First-principles data

Calculations on a bilayer with InOBr on top of PtSeS with r2SCAN+rVV10 with HSE06 band edges yield a conduction band offset ΔEc (positive if lower in the bottom layer) of 0.334 eV.
Calculations on a bilayer with PtTeS on top of ZrSeS with r2SCAN+rVV10 with HSE06 band edges yield a conduction band offset ΔEc (positive if lower in the bottom layer) of -0.370 eV.